crystal	case	method	remark	result
substrate-free alpha-Al2O3 film (R-3c corundum) with (0001) orientation and 4 layers of cations	indexed on a 4.8 × 4.8 × 13.0 Å cell, bare	HSE06 on r2SCAN+rVV10 geometries	not checked against measurements; the k-mesh can miss a band edge	mean ionization potential (IP) of the top and bottom surfaces 7.39 eV; mean of the top- and bottom-surface EAs 1.21 eV; calculated band gap (counting any surface states) 6.2 eV
vacuum-separated ZrO2 (110) slab containing 4 cation planes and constructed from the tetragonal structure (space group P42/nmc)	indexed on a 3.6 × 3.6 × 5.2 Å cell, with 2 × (O replaced by 2 F) on each face per 26 Å² cell	HSE06 on r2SCAN+rVV10 geometries	not checked against measurements; the film left that phase as it relaxed, and what it became depends on the search; the k-mesh can miss a band edge	mean ionization potential (IP) of the top and bottom surfaces 8.60 eV; mean of the top- and bottom-surface EAs 3.05 eV; calculated band gap (counting any surface states) 5.5 eV
substrate-free HfO2 film with a thickness of 6 cation layers, cut parallel to the (010) plane of the polar Pca21 crystal	polar axis c, 1×2 cell, bare	one-shot HSE06 on r2SCAN+rVV10 orbitals and geometries	this method missed its lab check; the k-mesh can miss a band edge	IP (bulk VBM, average of both sides) 8.61 eV
free-standing (110) film of 7 cation layers cut from zinc blende (F-43m) AlN	indexed on a 4.4 × 4.4 × 4.4 Å cell, bare	one-shot HSE06 on r2SCAN+rVV10 orbitals and geometries	this method missed its lab check; the k-mesh can miss a band edge	IP (bulk VBM, average of both sides) 7.05 eV
a free-standing (210) film of 3 cation layers cut from antipolar orthorhombic (Pbca) Hf0.5Zr0.5O2	indexed on a 10.0 × 5.2 × 5.1 Å cell, Hf and Zr in alternate planes, bare	r2SCAN+rVV10	the same calculation in HSE06 missed its lab check; it may have no barrier to the lower form; only metastable; the k-mesh can miss a band edge	IP (bulk VBM, average of both sides) 6.14 eV
isolated ZnO(100) slab of 6 cation planes built from the B1 (Fm-3m) phase	bare	r2SCAN+rVV10	not checked against measurements; the k-mesh can miss a band edge	mean ionization potential (IP) of the top and bottom surfaces 5.25 eV; mean of the top- and bottom-surface EAs 3.88 eV; calculated band gap (counting any surface states) 1.4 eV
freestanding HfO2 membrane with (-111) faces and 6 cation layers, derived from the monoclinic P21/c polymorph	bare, doped with 1 Y for Hf and 1 interstitial H per 44 Å² cell, dopants in the outermost cation layer	r2SCAN+rVV10	not checked against measurements; the k-mesh can miss a band edge	vacuum level on the side nearer the dopants minus the valence band edge energy 5.86 eV; ionisation potential of the surface furthest from the dopants 6.85 eV; EA (surface nearest the dopants) 1.67 eV; surface electron affinity on the side of the slab furthest from the dopant atoms 2.66 eV; calculated band gap (counting any surface states) 4.2 eV
vacuum-separated HfO2 (101) slab containing 6 cation planes and constructed from the tetragonal structure (space group P42/nmc)	indexed on a 3.6 × 3.6 × 5.2 Å cell, bare, doped with 1 La for Hf and 1 interstitial H per 45 Å² cell, dopants in the middle layers	one-shot HSE06 on r2SCAN+rVV10 orbitals and geometries	not checked against measurements; the doped film is only metastable; the k-mesh can miss a band edge	E_vac − E_VBM at the surface with the higher E_vac 7.89 eV; ionisation energy I measured to the lower of the slab's two vacuum levels 7.68 eV; EEA on the high-vacuum-level side of the film 2.13 eV; electron affinity relative to the lower of the film's two vacuum levels 1.91 eV; calculated band gap (counting any surface states) 5.8 eV
substrate-free alpha-Ga2O3 film (R-3c corundum) with (10-10) orientation and 6 layers of cations	indexed on a 5.0 × 5.0 × 13.4 Å cell, bare	r2SCAN+rVV10	the same calculation in HSE06 missed its lab check; the k-mesh can miss a band edge	IP (bulk VBM, average of both sides) 7.94 eV
free-standing (10-10) film of 4 cation layers cut from hexagonal (P-3m1) La2O3	indexed on a 3.9 × 3.9 × 6.1 Å cell, bare	r2SCAN+rVV10	the same calculation in HSE06 missed its lab check; it may have no barrier to the lower form; only metastable; the k-mesh can miss a band edge	ionization energy from the bulk VBM at the surface with the higher vacuum level 5.57 eV; ionization energy from the bulk VBM at the surface with the lower vacuum level 5.53 eV
a free-standing (111) film of 3 cation layers cut from brookite (Pbca) TiO2	indexed on a 9.2 × 5.4 × 5.1 Å cell, bare	r2SCAN+rVV10	the same calculation in HSE06 missed its lab check; the k-mesh can miss a band edge	IP (bulk VBM, average of both sides) 7.47 eV
isolated MgO(110) slab of 10 cation planes built from the B1 (Fm-3m) phase	2×2 cell, with 2 HCl taken up on each face per 50 Å² cell	r2SCAN+rVV10	not checked against measurements; sensitive to the arrangement of H; the k-mesh can miss a band edge	mean ionization potential (IP) of the top and bottom surfaces 7.41 eV; mean of the top- and bottom-surface EAs 3.05 eV; calculated band gap (counting any surface states) 4.4 eV
a free-standing (-111) film of 6 cation layers cut from monoclinic (P21/c) Hf0.5Zr0.5O2	Hf and Zr in alternate planes, bare, doped with 1 La for Hf and 1 interstitial H per 44 Å² cell, dopants in the second cation layer	one-shot HSE06 on r2SCAN+rVV10 orbitals and geometries	not checked against measurements; the k-mesh can miss a band edge	vacuum level on the side nearer the dopants minus the valence band edge energy 7.83 eV; ionisation potential of the surface furthest from the dopants 7.26 eV; EA (surface nearest the dopants) 3.00 eV; surface electron affinity on the side of the slab furthest from the dopant atoms 2.43 eV; calculated band gap (counting any surface states) 4.8 eV
vacuum-separated HfO2 (101) slab containing 6 cation planes and constructed from the tetragonal structure (space group P42/nmc)	indexed on a 3.6 × 3.6 × 5.2 Å cell, bare, doped with 1 Al for Hf and 1 F for O per 45 Å² cell, dopants in the middle layers	r2SCAN+rVV10	not checked against measurements; the doped film is only metastable; the k-mesh can miss a band edge	E_vac − E_VBM at the surface with the higher E_vac 7.26 eV; ionisation energy I measured to the lower of the slab's two vacuum levels 7.08 eV; EEA on the high-vacuum-level side of the film 2.66 eV; electron affinity relative to the lower of the film's two vacuum levels 2.48 eV; calculated band gap (counting any surface states) 4.6 eV
substrate-free film of 6 cation layers cut parallel to (100) from crystalline SnO2 of the α-PbO2 structure type (Pbcn)	indexed on a 4.7 × 5.7 × 5.2 Å cell, with 2 HF taken up on each face per 30 Å² cell	one-shot HSE06 on r2SCAN+rVV10 orbitals and geometries	not checked against measurements; sensitive to the arrangement of H; the k-mesh can miss a band edge	mean ionization potential (IP) of the top and bottom surfaces 9.53 eV
substrate-free ZrO2 film with a thickness of 6 cation layers, cut parallel to the (001) plane of the polar Pca21 crystal	polar axis c, 1×2 cell, with 2 × (OH⁻ added on the positive face and H⁺ added on the negative face), doped with 1 Si for Zr per 53 Å² cell, dopants in the middle layers	one-shot HSE06 on r2SCAN+rVV10 orbitals and geometries	not checked against measurements; sensitive to the arrangement of H; the k-mesh can miss a band edge	IE (positive polar face) 7.71 eV; IP (P⁻ surface) 5.84 eV; electron affinity (EA) on the face with positive polarisation charge 3.27 eV; E_vac − E_CBM at the negative polar face 1.40 eV; calculated band gap (counting any surface states) 4.4 eV
free-standing (100)-cut slab of CaF₂-type CeO2 (Fm-3m) containing 6 cation planes	bare	one-shot HSE06 on r2SCAN+rVV10 orbitals and geometries	not checked against measurements; the k-mesh can miss a band edge	mean ionization potential (IP) of the top and bottom surfaces 7.77 eV